Computed values

PBE0 gives Ba3InS4Cl [I4/mcm] (on the r2SCAN+rVV10 structure) a theoretical E_gap of 4.56 eV.